[r2SCAN+rVV10] brookite TiO2:Ce (3 Ce_Ti in 8 f.u.), one special quasirandom structure, stress-free, space group P1 (remark: not checked against measurements; the brookite cell is partly reconstructed; the brookite cell's phonons weren't tested): shortest lattice constant = 5.331 Å, middle lattice constant = 5.488 Å, longest lattice constant = 9.728 Å, volume per formula unit = 35.52 Å³, largest displacement from an ideal site = 1.36 Å
[LAK with a full core hole on r2SCAN geometries] a-InGaZnO4 (low density, 4.75 g/cc), O atom (neighbours Zn at 1.92 Å (which has 4 O), In at 2.09 Å (4 O), In at 2.45 Å (6 O), In at 2.48 Å (5 O); 2.73 Å from the defect) at an O vacancy (charge +2; the missing O was bonded to 2 In and 1 Zn; nearest metals In at 2.2 Å, Zn at 2.3 Å, In at 2.4 Å, Ga at 3.2 Å and In at 3.5 Å) (remark: such values missed their lab check; a learned potential made the glass; includes a lasting rearrangement of the glass): shift of the onset of the O K-edge absorption (relative to the same atom without the defect) = -1.25 eV, shift of the centroid of the O K-edge absorption (relative to the same atom without the defect) = 0.03 eV
[optB88-vdW//rev-vdW-DF2] NH2* adlayer on β-Mo2N(001) (Mo/N termination), supercell area of 1.08 nm² (remark: not checked against measurements): mean formation energy per adsorbate (0.9 per nm², against NH3(g) and H2(g)) = -1.09 eV, mean formation energy per adsorbate (3.7 per nm², against NH3(g) and H2(g)) = -1.12 eV, mean formation energy per adsorbate (5.6 per nm², against NH3(g) and H2(g)) = -1.11 eV, mean formation energy per adsorbate (6.5 per nm², against NH3(g) and H2(g)) = -1.07 eV, mean formation energy per adsorbate (7.4 per nm², against NH3(g) and H2(g)) = -1.05 eV, mean formation energy per adsorbate (9.3 per nm², against NH3(g) and H2(g)) = -0.93 eV
[collision-limit rate theory on ωB97M-V//ωB97X-D3(BJ)] the gas-phase ligand exchange Al(CH3)2Cl + AlI3 → Al(CH3)2I + AlClI2 (remark: not checked against measurements; no saddle was found, and the real rate may be far lower): log10 of an upper bound on the rate constant in cm³ molecule⁻¹ s⁻¹ (100 °C, high-pressure limit) = -9.8, log10 of an upper bound on the rate constant in cm³ molecule⁻¹ s⁻¹ (200 °C, high-pressure limit) = -9.7, log10 of an upper bound on the rate constant in cm³ molecule⁻¹ s⁻¹ (300 °C, high-pressure limit) = -9.7, log10 of an upper bound on the rate constant in cm³ molecule⁻¹ s⁻¹ (400 °C, high-pressure limit) = -9.6
[r2SCAN+rVV10] initially bare bixbyite In2O3(111), after adsorbing 6.8 H per nm², reaction 1/2 H2(g) → H(surface), 1.78 nm² cell (remark: not checked against measurements; a rebuilt layer, which a real surface needn't reach; electrons probably enter the slab's conduction band, so it's sensitive to the cell and method): mean reaction energy (from zero up to this coverage) = -0.28 eV, mean reaction energy (from 4.5 per nm² up to this coverage) = -0.08 eV
[LDA] a parallel bilayer of MoSe2 midway between AbA BcB and AbA CaC stacking, under a vertical pressure of 1 GPa, sites lettered from the bottom, anions in capitals (remark: not checked against measurements): energy (enthalpy) relative to AbA BcB stacking = 28.43 meV per unit cell, interlayer spacing between the facing atomic planes = 3.062 Å
[one-shot HSE06 on r2SCAN+rVV10 orbitals and geometries] a free-standing (111) film of 5 cation layers cut from cubic P-43m ZrO2, with 2 × (O replaced by NH) on each face per 45 Å² cell (remark: not checked against measurements; the film left that phase as it relaxed, and what it became depends on the search; the bare film was held to its symmetry): energy change from the bare film (per O replaced by NH, taking up NH3 and giving off H2O, negative if favorable) = 0.903 eV
[HSE06 on r2SCAN+rVV10 geometries] antipolar orthorhombic Pbca HfO2, in-plane cell vectors of the polar phase's (111) plane scaled by -2% biaxial strain, own orientation of lowest energy (remark: not checked against measurements): calculated band gap = 6.09 eV